HSE06 run on hexagonal IrCuAl2 (P-6m2, no. 187) finished: elastic constant C13 = 110.2 GPa, elastic constant C33 = 284.7 GPa, elastic constant C44 = 68.28 GPa, Poisson's ratio (Hill average) = 0.288, longitudinal speed of sound in a polycrystal = 5.226 km/s, transverse speed of sound in a polycrystal = 2.850 km/s
PBEsol run on tetragonal Ir2Au (I4/mmm, no. 139) finished: elastic constant C13 = 212.0 GPa, elastic constant C33 = 335.9 GPa, elastic constant C44 = 104.9 GPa, Drude plasma energy (mean over directions) = 5.912 eV, Drude plasma energy (in the basal plane) = 5.942 eV, Drude plasma energy (along c) = 5.852 eV
HSE06 run on NbPt2 (I4/mmm) finished: elastic constant C13 = 175.1 GPa, elastic constant C33 = 480.9 GPa, elastic constant C44 = 96.11 GPa, Poisson's ratio (Hill average) = 0.351
LDA+U run on tetragonal Li2SrTiO4 (I-42m, no. 121) finished: elastic constant C13 = 54.42 GPa, elastic constant C33 = 139.9 GPa, elastic constant C44 = 32.99 GPa, Poisson's ratio (Hill average) = 0.301, longitudinal speed of sound in a polycrystal = 6.397 km/s, transverse speed of sound in a polycrystal = 3.411 km/s
PBEsol run on hexagonal Li2Sr2PAs (P-6m2, no. 187) finished: elastic constant C13 = 23.97 GPa, elastic constant C33 = 68.05 GPa, elastic constant C44 = 38.22 GPa, Poisson's ratio (Hill average) = 0.179, longitudinal speed of sound in a polycrystal = 5.094 km/s, transverse speed of sound in a polycrystal = 3.186 km/s
PBEsol run on ZrAgAl (I4mm) finished: elastic constant C13 = 93.02 GPa, elastic constant C33 = 163.4 GPa, elastic constant C44 = 81.75 GPa, Drude plasma energy (mean over directions) = 4.135 eV, Drude plasma energy (in the basal plane) = 4.317 eV, Drude plasma energy (along c) = 3.743 eV
HSE06 run on tetragonal niobium digermanide (I4/mmm, no. 139) finished: elastic constant C13 = 84.17 GPa, elastic constant C33 = 334.4 GPa, elastic constant C44 = 160.8 GPa, Poisson's ratio (Hill average) = 0.198, longitudinal speed of sound in a polycrystal = 6.246 km/s, transverse speed of sound in a polycrystal = 3.834 km/s
PBEsol run on ZrAg2Au (I4/mmm) finished: elastic constant C13 = 128.7 GPa, elastic constant C33 = 161.1 GPa, elastic constant C44 = 76.60 GPa, Poisson's ratio (Hill average) = 0.363, longitudinal speed of sound in a polycrystal = 4.121 km/s, transverse speed of sound in a polycrystal = 1.913 km/s
PBEsol run on tetragonal MgAg2SiS4 (I-4, no. 82) finished: elastic constant C13 = 59.46 GPa, elastic constant C33 = 82.73 GPa, elastic constant C44 = 21.30 GPa, Poisson's ratio (Hill average) = 0.379, longitudinal speed of sound in a polycrystal = 4.829 km/s, transverse speed of sound in a polycrystal = 2.132 km/s
PBEsol run on tetragonal BaHfN2 (I-42d, no. 122) finished: elastic constant C13 = 75.08 GPa, elastic constant C33 = 80.25 GPa, elastic constant C44 = 38.63 GPa, Poisson's ratio (Hill average) = 0.346, longitudinal speed of sound in a polycrystal = 4.118 km/s, transverse speed of sound in a polycrystal = 1.998 km/s
HSE06 run on tetragonal Cs2SiCl5I (I4mm, no. 107) finished: elastic constant C13 = 5.51 GPa, elastic constant C33 = 10.87 GPa, elastic constant C44 = 5.08 GPa, Poisson's ratio (Hill average) = 0.263, longitudinal speed of sound in a polycrystal = 2.159 km/s, transverse speed of sound in a polycrystal = 1.224 km/s
PBEsol run on tetragonal Pt2AuCu (P4/mmm, no. 123) finished: elastic constant C13 = 198.5 GPa, elastic constant C33 = 266.5 GPa, elastic constant C44 = 64.61 GPa, Poisson's ratio (Hill average) = 0.399, longitudinal speed of sound in a polycrystal = 3.983 km/s, transverse speed of sound in a polycrystal = 1.632 km/s